Formula	Theory	Remark	log10 of the forward rate constant in site⁻¹ s⁻¹ at 200 °C and unit coverages	log10 of the forward rate constant in site⁻¹ s⁻¹ at 300 °C and unit coverages	log10 of the forward rate constant in site⁻¹ s⁻¹ at 400 °C and unit coverages
the reaction H2O* + Cl* → HCl* + OH* on Rh(100)	harmonic transition-state theory on optB88-vdW//rev-vdW-DF2	the same calculation in rev-vdW-DF2 missed its lab check on barriers; only an estimate, as no saddle converged; a reactant or product has no intact minimum	-3.4	-0.5	1.5